Simulation summary

An O atom (bonded to 2 In and 1 Ga; 2.54 Å from the defect) at an O vacancy holding one H (charge +1; as H on metal; the missing O was bonded to 3 In and 1 Zn; nearest metals In at 2.1 Å, In at 2.1 Å, In at 2.5 Å, Zn at 2.7 Å and Ga at 3.1 Å) in amorphous phase of InGaZnO₄ (3 K/ps quench) was studied in DFT-r2SCAN (remark: not checked against measurements; a learned potential made the glass; without the cell's charged background, about 0.2 eV higher per unit of positive charge; with the core hole its sign may differ), where its initial-state O 1s core-level shift (CLS) from the mean O binding energy in the defect-free film equals -0.17 eV and its O 1s binding energy shift in the initial-state approximation, relative to the same atom without the defect equals 0.44 eV.